First-principles data

## Sc4RuAg3 (P4/mmm)
PET-OMat-S (machine-learned potential) results
enthalpy of formation: -0.39 eV atom⁻¹

## Fe5Pt4Ni4 (#87)
r2SCAN results
remark: doubtful: it includes the strain energy of another functional's geometry
enthalpy of formation: -0.18 eV atom⁻¹

## Ge2SiC2 (#46)
PBEsol results
enthalpy of formation: 0.58 eV atom⁻¹

## HgPb4SSe4 (#160)
HSE06 results
enthalpy of formation: -0.38 eV atom⁻¹

## Ni3Pt5Si4 (#121), 75% unlike-species pairs, I-42m ordering
HSE06 results
remark: doubtful: it includes the strain energy of another functional's geometry
enthalpy of formation: -0.71 eV atom⁻¹

## Mn9Cd3CN2 (#164)
r2SCAN results
enthalpy of formation: -0.26 eV atom⁻¹

## MgH12TeO9 (#146)
HSE06 results
enthalpy of formation: -1.24 eV atom⁻¹

## Ti4Pd4Cu4Ga2AlIn (I-42m)
AM05 results
remark: doubtful: it includes the strain energy of another functional's geometry
enthalpy of formation: -0.49 eV atom⁻¹